Calculated properties

compound; space group; method; remark; ΔE_mix vs. P63/mmc NiSn and P63/mmc NiIn [meV/atom]
Ni2InSn; P-6m2, #187; DFT-LDA; doubtful; -9.179